r2SCAN+D3(BJ) gives LiVF6 [C2/m] (+1.2% uniaxial strain along [001]) a static εr of 7.

DFT-r2SCAN gives ordered MgSe0.4Te0.6 [I-4m2, no. 119] a static εr of 7.

DFT-PBEsol gives Li2Ba2PAs [P-6m2] (remark: doubtful) a static εr of 31.

DFT-r2SCAN predicts that TiAg2Cs2Te4 [C222, no. 21] has a static εr of 9.